{"formula": "GeTiV", "sg": "I4/mmm", "case": "+0.5% uniaxial strain along [100]", "xc": "GGA-PBEsol", "average DOS within approximately ±0.2 eV of the Fermi level [states/eV per atom]": 0.565, "elastic strain energy [meV atom⁻¹]": 0.046, "uniaxial stress (+ tensile, − compressive) [GPa]": 0.192}